Calculated properties

AlGeSe3 in P-31m, (0001) slab by the study of adsorption in HSE06 (starting from r²SCAN+rVV10's structures) => HSE06 adsorption energy of CO -0.01 eV
Nd3Co13B2 in P6/mmm by r²SCAN (remark: 4f moments left out; the magnetic order is undecided) => magnetization M 1.0 μB per atom; vs experiment: saturation moment per atom = 0.9733 μB (295 K, neutron diffraction)